Computed values

Task: estimate the r²SCAN shifted to the HSE06 gap result for Mo2RuSe4 (space group P-1).
Answer: refractive index at 589 nm (at 42° from c) 3.98, refractive index at 589 nm (at 38° from b) 4.20 and refractive index at 589 nm (at 20° from a) 4.50

Q: What does r²SCAN+rVV10 shifted to the HSE06 gap give for Os2PbO2Cl6 (space group Immm)?
A: The refractive index at 589 nm (along a) is 7.12, the refractive index at 589 nm (along b) is 2.36 and the refractive index at 589 nm (along c) is 2.18.

Task: estimate the r²SCAN+rVV10 shifted to the HSE06 gap result for C21H23NO5S (space group P1).
Answer: refractive index at 589 nm (at 48° from b) 1.69, refractive index at 589 nm (at 42° from b) 1.74 and refractive index at 589 nm (at 41° from a) 1.82

Task: estimate the r²SCAN shifted to the HSE06 gap result for CsBC4N4 (space group I41/a).
Answer: refractive index at 589 nm (across c) 1.56 and refractive index at 589 nm (along c) 1.54

Task: estimate the r²SCAN+rVV10 shifted to the HSE06 gap result for hannayite ((NH4)2Mg3(HPO4)4·8H2O).
Answer: refractive index at 589 nm (at 42° from a) 1.52, refractive index at 589 nm (at 32° from b) 1.53 and refractive index at 589 nm (at 7° from c) 1.55

Task: estimate the r²SCAN shifted to the HSE06 gap result for NbCs2F6 (space group Cmcm).
Answer: refractive index at 589 nm (along a) 1.55, refractive index at 589 nm (along b) 1.55 and refractive index at 589 nm (along c) 1.54

Task: estimate the r²SCAN shifted to the HSE06 gap result for LiAlPO5H (space group P-1).
Answer: refractive index at 589 nm (at 29° from c) 1.61, refractive index at 589 nm (at 16° from b) 1.61 and refractive index at 589 nm (at 22° from a) 1.63

Task: estimate the r²SCAN+U shifted to the HSE06 gap result for InMnKF6 (space group P-31c).
Answer: refractive index at 589 nm (across c) 1.43 and refractive index at 589 nm (along c) 1.40

Q: What does r²SCAN shifted to the HSE06 gap give for Pa2FeS6 (space group P2_1/c)?
A: The refractive index at 589 nm (along b) is 3.55, the refractive index at 589 nm (nearly perpendicular to the bc plane) is 3.50 and the refractive index at 589 nm (at 6° from c) is 4.01.

Task: estimate the r²SCAN+rVV10 shifted to the HSE06 gap result for C12H8Cl4N2 (space group C2/c).
Answer: refractive index at 589 nm (along b) 1.69, refractive index at 589 nm (nearly perpendicular to the ab plane) 2.00 and refractive index at 589 nm (at 7° from a) 2.26

Q: What does r²SCAN+rVV10 shifted to the HSE06 gap give for Rb2Mg2SeS2 (space group C2/m)?
A: The refractive index at 589 nm (along b) is 1.97, the refractive index at 589 nm (nearly perpendicular to the ab plane) is 1.98 and the refractive index at 589 nm (at 7° from a) is 2.02.

Q: What does r²SCAN+U shifted to the HSE06 gap give for Ge2V2O7 (space group C2/c)?
A: The refractive index at 589 nm (at 17° from c) is 1.84, the refractive index at 589 nm (at 37° from a) is 1.89 and the refractive index at 589 nm (along b) is 1.92.

Q: What does r²SCAN+rVV10 shifted to the HSE06 gap give for Tl4GeSe4 (space group C2/c)?
A: The refractive index at 589 nm (at 5° from a) is 3.79, the refractive index at 589 nm (along b) is 4.14 and the refractive index at 589 nm (nearly perpendicular to the ab plane) is 4.27.

Q: What does r²SCAN shifted to the HSE06 gap with spin–orbit coupling give for Fr4CdBi2 (space group R-3m)?
A: The refractive index at 589 nm (across c) is 2.77 and the refractive index at 589 nm (along c) is 3.90.

Task: estimate the r²SCAN shifted to the HSE06 gap result for RbScSe2O7 (space group R-3m).
Answer: refractive index at 589 nm (across c) 1.76 and refractive index at 589 nm (along c) 1.67

Task: estimate the r²SCAN+rVV10 shifted to the HSE06 gap result for Sn2K2CsCl7 (space group Imm2).
Answer: refractive index at 589 nm (along a) 2.16, refractive index at 589 nm (along b) 1.98 and refractive index at 589 nm (along c) 1.87